| Compound | Symmetry | System | Functional | Remark | Result |
|---|---|---|---|---|---|
| tetragonal Ru₃Pt₅ | P4/mmm | - | PET-OMat-S (machine-learned potential) | - | B_0 253 GPa |
| triclinic TiV₇O₁₆ | P1 | - | HSE12s | doubtful: it includes the strain energy of another functional's geometry | mixing enthalpy with respect to Pbca TiO₂ and Pbca VO₂ 2.931 meV per atom |
| monoclinic TaTe₃ | P2₁/m | V_Te⁰ center (site 5 of 6), 32-atom cell | rVV10 | doubtful | total spin magnetic moment of the cell 0.428 μB; largest single-site spin moment (m_max) 0.112 μB |
| orthorhombic In₂GaP₃ | Pmn2₁ | Ga_P⁰ center (next to 4 In), 24-atom cell, from the pure elements | TM | doubtful: it includes the strain energy of another functional's geometry | defect formation energy 2.19 eV |
| GaAl4N2As3 | R3m | - | PET-OMAD-S (machine-learned potential) | - | lowest optical phonon frequency at Γ (imaginary shown as negative) 46.70 cm-1 |
| CuMoO4-III | P-1 | (010) surface, 9.7 Å film | DFT-PBEsol | not the ground state | electron affinity (EA) 6.50 eV |
| tetragonal Y₂RhPd | P4/mmm | - | DFT (r2SCAN) | - | electronic DOS in a window of about ±0.4 eV centered on the Fermi energy 0.536 states/eV per atom |
| CeRuAsO | P4/nmm | (101) surface, 3.6 Å film | PBEsol+SOC | - | E_surf 1.39 J/m² |
| trigonal Fe₇GaAl₄ | P3̄m1 | (101̄0) surface, 7.0 Å film | HISS | doubtful: the cells may differ in a second way, such as a distortion that only some of them made, so their differences needn't come from the stated change | electronic DOS in a window of about ±0.2 eV centered on the Fermi energy 0.191 states/eV per atom; spin polarisation in the vicinity of the Fermi level 22.65 %; largest single-site spin moment (m_max) 3.183 μB |
| cubic WAl₁₂ | Im3̄ | Si_W center, 1 in 4 | DFT-PBEsol | - | electronic DOS in a window of about ±0.4 eV centered on the Fermi energy 0.332 states/eV per atom |
| tetragonal SrIr₂In₂ | P4/nmm | In_Ir⁰ center (4-fold site), 30-atom cell | DFT (r2SCAN) | - | electronic DOS in a window of about ±0.4 eV centered on the Fermi energy 0.445 states/eV per atom |
| tetragonal FeCu₈ | I4/mmm | (110) surface, 10.7 Å film | HSE12 | not the ground state; doubtful: it includes the strain energy of another functional's geometry | E_surf 1.29 J/m² |